DFT results

Compound, Symmetry, Functional, "Signed inversion gap at the PBEsol level (positive if normal, negative if inverted) [eV]"
Na₂AuBi, "Cmcm, #63", PBEsol with spin-orbit coupling, 0.10